Calculated properties

Crystal; Space group; Case; Method; Remark; Result
H_i in a-InGaZnO4 (quench rate 3 K/ps); -; -; HSE06 (relaxed in HSE06); "a learned potential made the glass; not checked against measurements; the RPA puts such levels lower in energy"; width (standard deviation) of the distribution of (+1/-1) transition levels over sites (charge -1 limited to the hydride form) 0.15 eV
NiSi; Pnma; Y migration by the vacancy mechanism, on Ni's site, paired with a vacancy of Ni, axes b < a < c; DFT (r2SCAN); "not checked against measurements; the host rearranges differently round the pair and the lone vacancy"; impurity–vacancy binding energy (positive if attractive) 1.78 eV
w-ZnO:Mg with Mg at 33.3% of cation sites; -; (0001) film, +3% biaxial strain, one Zn32Mg16O48 SQS, single-domain; DFT (PBEsol); not checked against measurements; "e33 piezoelectric coefficient 2.10 C m⁻²; e31 piezoelectric coefficient -0.50 C m⁻²; e15 piezoelectric coefficient -0.34 C m⁻²; effective piezoelectric stress coefficient e31,f of a clamped film -2.25 C m⁻²"
rock salt AlN with Mg on 8.33% of the cation sites and Hf on 8.33% of the cation sites; -; stress-free, one quasi-random Al40Mg4Hf4N48 cell; r²SCAN+rVV10; -; cell volume per cation 17.46 Å^3
bare Si(100) slab with buckled Si–Si dimers in p(2×2) periodicity; -; reaction Ge2H6 → GeH3* + GeH3*, A = 1.18 nm² per cell; r²SCAN+rVV10; "not checked against measurements; other bonds change too"; reaction energy to the adsorbed products relative to the separated reactants (annealed surface) -2.58 eV
V-doped t-ZrO2 (P42/nmc) with 12.5% of cation sites substituted and 3.12% of cation sites vacant for charge compensation; -; fully relaxed, single Zr27V4O64 SQS; r²SCAN+rVV10; the tetragonal cell is distorted, and is tetragonal only on average; cell volume per cation 33.76 Å^3
Ge_i in amorphous SiO2; -; charge q = +1, EF − E_VBM = Eg/2, mean of the per-cell minimum-energy sites; r²SCAN+rVV10 on r²SCAN geometries; "not checked against measurements; a learned potential made the glass"; "dissolution energy relative to bulk Ge 2.74 eV; E_sol vs. isolated Ge atom -1.32 eV"
a-SiO2 with OH coverage of 4.1 nm⁻²; -; "N atom (in C8H20HfN2; bonded to 2 C and Hf; one of 2 alike) of the adsorbed product of the step O-H* + O-Hf(NEt2)3* → (O)2Hf(NEt2)2* + HNEt2 (earlier: Hf(NEt2)4 binds at O-H and loses NEt2 as HNEt2), surface coverage 0.69 nm⁻²"; HSE06 ΔSCF on r²SCAN+rVV10 geometries; "not checked against measurements; one small patch, and a learned potential made the glass; the surface is metastable, as it has a lower form; the product may have lower forms"; core-level N 1s binding-energy shift (relative to N bonded to 2 C and Hf in gaseous Hf(NEt2)4) 0.26 eV